Calculated properties

## MgO (space group Fm-3m), N on O's site next to Na on Mg's site, charge -1, spin 1/2, about C4v symmetry
r2SCAN on HSE06 geometries results
net spin on all the Mg atoms: 0.04 electrons
net spin on all the N atoms: 0.81 electrons
net spin on all the Na atoms: 0.03 electrons
net spin on all the O atoms: 0.12 electrons